Crystal; Symmetry; Case; Method; Remark; Isotropic hyperfine coupling constant of ¹⁸¹Ta [MHz]
monoclinic HfO2; P21/c; C on O's site next to Ta on Hf's site, charge +2, spin 1/2, on the O site with 3 Hf at a mean 2.08 Å, about C1 symmetry, nucleus: Ta with 6 O at 1.98 to 2.19 Å and 1 C at 2.05 Å, part of the defect, 2.05 Å from the atom with the most spin; DD-PBE0 on HSE06 geometries; "transition-metal guests' couplings missed their lab check; much of the isotropic part may be the PAW potential's error; the PAW potential made test molecules' isotropic parts too large; the orbital term is left out, and may be large; the isotropic part lacks core polarization"; -11.2
baddeleyite (ZrO2); -; Ta-on-Zr substitution (Ta_Zr), charge 0, spin 1/2, about C1 symmetry, nucleus: Ta with 7 O at 2.01 to 2.23 Å, part of the defect and with the most spin; DD-PBE0 on HSE06 geometries; "transition-metal guests' couplings missed their lab check; much of the isotropic part may be the PAW potential's error; the PAW potential made test molecules' isotropic parts too large; the orbital term is left out, and may be large; the isotropic part lacks core polarization"; -504
HfZrO4; Pc; Ta–La defect pair (Ta_Hf–La_Zr), polar orthorhombic phase, Hf and Zr in alternate (001) planes, charge +1, spin 1/2, about C1 symmetry, nucleus: Ta with 7 O at 1.93 to 2.24 Å, part of the defect, 5.12 Å from the atom with the most spin; DD-PBE0 on HSE06 geometries; "transition-metal guests' couplings missed their lab check; a lower, rearranged state exists; the PAW potential made test molecules' isotropic parts too large; the isotropic part lacks core polarization"; -1.34